DFT results

r2SCAN predicts that Ga₄In₃ZnBa₂ (P-4m2, no. 115) has a DOS at EF of 0.35 per eV per atom.

r2SCAN predicts that Ga₆MgLa₂ (P-3m1, no. 164) has a DOS at EF of 0.30 per eV per atom.

r2SCAN predicts that Sc₅NCl₈ (C2/m, no. 12) has a DOS at EF of 0.28 per eV per atom.

r2SCAN gives Mg₂CaSrSi₂ (P-3m1, no. 164) a DOS at EF of 0.090 per eV per atom.

r2SCAN predicts that GaZnPt₂ (P4/mmm, no. 123) has a DOS at EF of 0.21 per eV per atom.

r2SCAN gives Cu₅Pd₅B₂ (F-43m, no. 216) a DOS at EF of 0.29 per eV per atom.

r2SCAN predicts that Sn₂MgScLa (I-4m2, no. 119) has a DOS at EF of 0.37 per eV per atom.

r2SCAN gives antiperovskite Mn3PdN (Pm-3m) a DOS at EF of 0.39 per eV per atom.

r2SCAN predicts that Al₃AuBa (Cmcm, no. 63) has a DOS at EF of 0.36 per eV per atom.

r2SCAN gives L21 Co₂ScGe a DOS at EF of 0.23 per eV per atom.

r2SCAN gives Rh₄Sr₃As₄ (I-43m, no. 217) a DOS at EF of 0.84 per eV per atom.

r2SCAN gives Pt₅Mg₂Li (I4/mmm, no. 139) a DOS at EF of 0.56 per eV per atom.

r2SCAN predicts that Rh₃RuY₂Si₄ (P-4m2, no. 115) has a DOS at EF of 0.37 per eV per atom.

r2SCAN gives InAg₂La₂ (Cmmm, no. 65) a DOS at EF of 0.77 per eV per atom.

r2SCAN gives AlZr₂Hf (P4/mmm, no. 123) a DOS at EF of 0.72 per eV per atom.

r2SCAN predicts that VTi₃Se₆ (R-3, no. 148) has a DOS at EF of 0.47 per eV per atom.